Simulation summary

Crystal, Space group, Case, Functional, Remark, Result
Ba(BF4)2, C2/m, p-type conduction, HSE06 with spin–orbit coupling, "The holes are so heavy that they may hop rather than move in bands, which the calculation assumes", "Seebeck coefficient (1e+18 cm⁻³ doping, 300 K) 798 μV K⁻¹; Seebeck coefficient (1e+19 cm⁻³ doping, 300 K) 600 μV K⁻¹; Seebeck coefficient (1e+20 cm⁻³ doping, 300 K) 401 μV K⁻¹; Seebeck coefficient (1e+21 cm⁻³ doping, 300 K) 204 μV K⁻¹"
KNaTe, Pnma, -, r2SCAN+rVV10, -, average on-site force constant of K 26 N/m; average on-site force constant of Na 33 N/m; average on-site force constant of Te 50 N/m